DFT results

formula, symmetry, system, method, remark, residual electrical resistivity of the up-spin subband alone (initial moments taken as spin up) [μΩ·cm], residual electrical resistivity of the down-spin subband alone (initial moments taken as spin up) [μΩ·cm]
CoAl, Pm-3m, "Al lattice sites left vacant at random, 6% Al-site defects, equivalent to 2.8 in every 100 lattice sites, spins initialized ferromagnetically, lattice vibrations neglected, direction-averaged", r²SCAN + Kubo-Greenwood on PBEsol geometries, the extrapolation to zero broadening is over 20% unsure; this functional tends to overestimate metals' moments, 64, 65
Co2Si, Pnma, "randomly distributed Co_Si substitutional defects, 19% Si-site defects, equivalent to 6.2 in every 100 lattice sites, spins initialized ferromagnetically, lattice vibrations neglected, direction-averaged", r²SCAN + Kubo-Greenwood on PBEsol geometries, "may be somewhat high, as the method gives the perfect crystal a resistivity too; unreliable and perhaps mostly an artifact, as the method gives even the perfect crystal a sizable resistivity; the host has few or slow carriers, so it may be off severalfold; functionals differ widely on it; any ferromagnetism of this host is weak, and may not be real; this functional tends to overestimate metals' moments", 84, 400